DFT results

* Ag1 Co2 La4 (Cmcm): r²SCAN mean atomic volume 27 Å3/atom
* SrPdCuGa2 (P4/nmm): r²SCAN DOS at E_F 0.50 per eV per atom
* Cl8 H2 Ir1 Tl1 (P-1): r2SCAN+rVV10 formation enthalpy -0.8 eV per atom
* ordered CuGaSe1.5S0.5 (C2): r²SCAN elastic constant C44 45.6 GPa, elastic constant C55 30.0 GPa, elastic constant C66 47.8 GPa, elastic constant C15 -11.6 GPa, elastic constant C25 0.7 GPa, elastic constant C35 12.3 GPa